A (010) film of SrYAuSe3 (about 8 Å thick (on the ordered crystal's own axes), with S for the outermost Se) was studied in GAM, where its EA equals 3.41 eV.